DFT results

r2SCAN run on MgZn15Si8O40 in #1, (11-1) facet (remark: may be polar) finished: surface energy = 1.1 J/m2
r2SCAN run on Pd8Ga2Te in #12, (51-1) facet finished: surface energy = 1.1 J/m2
NEVPT2 run on Ag2CdGeS4 in Pmn21 finished: energy of Co²⁺'s ⁴T1(F) band = 0.773 eV, energy of Co²⁺'s ⁴T1(P) band = 2.33 eV
r2SCAN run on BiOS in #139 finished: calculated band gap = 0.7 eV
r2SCAN+U (on a learned potential's structures, which DFT didn't relax again where its forces were small, with any size correction from that potential's own relaxations) run on trirutile Cr2WO6 finished: migration barrier for O by vacancies along the easiest path = 1.81 eV
r2SCAN run on Sc2MgO in #194 finished: density = 3.11 g/cm³, energy above competing phases = 72 meV/atom, cohesive energy = 4.72 eV/atom, states at Fermi level = 0.66 per eV per atom
r2SCAN run on Ba2ThO4 in #61 finished: mean surface energy of the equilibrium shape = 0.70 J/m², share of the equilibrium shape on its main form of face = 36 %, flatness of the equilibrium shape = 1.145, elongation of the equilibrium shape = 1.05, sphericity of the equilibrium shape = 0.88, formation energy of a 5 nm particle = -3.252 eV per atom
r2SCAN run on La4Te3S in R-3m, (01-18) surface finished: adsorption energy of whole H2 in r2SCAN = -0.13 eV